{"compound": "Ru2Al3", "space_group": "I4/mmm", "system": "Ta on Ru's site", "method": "r2SCAN meta-GGA", "Bader charge of Ta [e]": 0.35, "magnetic moment of Ta [μB]": 0, "relaxation volume [Å³]": 8.3, "shortest Ta-Ru distance [Å]": 2.51, "shortest Ta-Al distance [Å]": 2.73}